Crystal, Symmetry, System, Theory, Result, measured
niobium(IV) telluride, "P6₃/mmc, No. 194", "sheet, 3-layer", rVV10, cleavage energy E_cl 0.5 J/m^2, -
cesium potassium silver antimonide (Cs₃KAg₂Sb₂), "Pm, No. 6", "neutral Sb antisite on the Ag site (Sb_Ag), pure-element reservoirs, 32-atom supercell", PBEsol, formation energy 0.2 eV, -
(311) body-centered cubic elemental tantalum surface, -, t_film = 5.4 Å, PBEsol, work function Φ 3.9 eV, Ta (Im-3m): work function = 4.12 eV (thermionic cathode material)
lead cadmium tin telluride (PbCdSnTe₃), "Imm2, No. 44", "(010) face, t_film = 12.6 Å", LDA, work function Φ 4.5 eV, -